Computed values

Br2CdF2Rb2 (#139)
functional: HSE06
bulk modulus: 19 GPa

ordered Ta0.25Nb0.75CoSi (#215)
functional: SevenNet-0 (machine-learned potential)
shear modulus (Hill average): 41.25 GPa
Young's modulus (Hill average): 115.9 GPa
highest zone-centre vibration of the computed cell: 328.6 cm⁻¹
energy of mixing from NbCoSi and TaCoSi in the F-43m structure: -2.456 meV/atom
Poisson's ratio (Hill average): 0.405
longitudinal speed of sound in a polycrystal: 5.886 km/s

Ni2Ru3 intermetallic (#166), lattice fixed to that of Ni2Cu3
functional: MACE-MPA-0 (machine-learned potential)
remark: without LO-TO splitting
highest zone-center phonon: 318 cm-1

CaCd3F8 (calcium cadmium fluoride) (#221)
functional: HISS+SOC
volume: 13 Å³/atom

CsKPbF6 (cesium potassium lead fluoride) (#156)
functional: vdW-DF3-opt2
remark: doubtful: the cell is unstable against strain in DFT
bulk modulus: 27 GPa

AsGa5InSb5 (#156)
functional: PET-OMat-S+D3(BJ) (machine-learned potential)
bulk modulus: 49 GPa

Y2ScInN4 (Cmmm)
functional: r²SCAN
volume: 13 Å³/atom

TaIn3 (I4/mmm)
functional: optB88-vdW
calculated band gap: 0.0 eV

MoWOF8 (Cm)
functional: HSE06
remark: doubtful: the cells may be in different spin or electronic states, so their differences needn't come from the stated change
calculated band gap: 2.1 eV

NbVRh4Sn2 intermetallic (#65)
functional: optPBE-vdW
remark: not the ground state
formation energy: -0.4 eV/atom

W3Se2Te4 (P-6m2), -2.4% uniaxial strain along [0001]
functional: r2SCAN+rVV10
mean transverse strain: 0.140 %

Sc2AlO (scandium aluminum oxide) (#194)
functional: LDA
volume: 15 Å³/atom